Task: estimate the r2SCAN+rVV10 result for MoNbSe₄ [P6̄m2, No. 187].
Answer: average DOS within approximately ±0.2 eV of the Fermi level 0.443 states/eV per atom